1. substrate-free Hf0.5Zr0.5O2 film with a thickness of 6 cation layers, cut parallel to the (011) plane of the polar Pca21 crystal, polar axis c, Hf and Zr in alternate planes, bare: HSE06 on r²SCAN+rVV10 geometries (remark: not checked against measurements; it may have no barrier to the lower form; only metastable; the k-mesh can miss a band edge) bulk-based EA of the positively polarized surface 1.53 eV, χ (bulk CBM, P⁻ surface) 2.28 eV